First-principles data

We ran rev-vdW-DF2//r²SCAN+rVV10 on the reaction [C6H6N]* + MoCl5 → Cl* + [C6H6N]MoCl4 at a full inhibitor layer of aniline (bound by aniline + OH* → C6H6N* + H2O; 4.6 per nm²) on (1̄11) facet of monoclinic HfO₂ bearing 2.3 terminal and 2.3 bridging hydroxyl (OH) groups per square nanometer (slab cell with a surface area of 1.31 nm²) (remark: not checked against measurements; a higher saddle may lie on the way; an unconfirmed saddle) and found that its TS energy relative to separated reactants is 2.82 eV and its ΔE‡ (from the adsorbed state) is 3.36 eV.
When the reaction [C4H9S]* + MoO2(acac)2 → acac* + [C4H9S]MoO2(acac) (MoO2(acac)2 = bis(acetylacetonato)dioxomolybdenum) at a full inhibitor layer of butanethiol (bound by BuSH → C4H9S* + ½ H2; 6.1 per nm²) on clean W(110) (slab cell with a surface area of 1.48 nm²) is calculated with optB88-vdW//r²SCAN+rVV10 (remark: not checked against measurements; from a constrained structure, not a true saddle; its electronic state is in doubt), the TS energy relative to separated reactants is 7.72 eV and the ΔE‡ (from the adsorbed state) is 8.61 eV.
When the reaction MoF6 → MoF5* + F* on Ru(0001), with a full layer of H in fcc hollows (1.01 nm² cell) is calculated with rev-vdW-DF2//r²SCAN+rVV10 (remark: r2SCAN+rVV10 missed its lab check on barriers; the saddle may be that of another motion), the TS energy relative to separated reactants is 1.22 eV.